Ca3PtGa3Sn2 [P31m], In substituting for Sn, 1 in 6 by GGA-PBEsol -> energy of substitution 0.60 eV
Zr2PtSi2 (zirconium platinum silicide) [P4/mbm, #127], copper-on-platinum substitution, substitution level 1/6 by PET-OMat-S (machine-learned potential) -> energy of substitution 1.81 eV
TiMnRuAl intermetallic [F-43m, #216], zinc-on-manganese substitution, substitution level 1/8 by HSE -> energy of substitution -0.09 eV
ScAu2Zn intermetallic [Fm-3m, #225], tantalum-on-scandium substitution, substitution level 1/8 by GGA-PBEsol -> energy of substitution 2.23 eV
alpha-silicon nitride, palladium-on-silicon substitution (site 1 of 2), substitution level 1/12 by vdW-DF (remark: doubtful: it includes the strain energy of another functional's geometry) -> energy of substitution 7.57 eV
antifluorite magnesium silicide, calcium-on-magnesium substitution, substitution level 1/16 by PET-OMAD-S (machine-learned potential) -> energy of substitution -0.23 eV
K2PbO3 [Cmc21], N substituting for O (next to 2 Pb), 1 in 18 by GGA-PBEsol -> energy of substitution 4.72 eV
Cr3Si-type Ta3Pt, palladium-on-platinum substitution, substitution level 1/8 by HSE -> energy of substitution 1.18 eV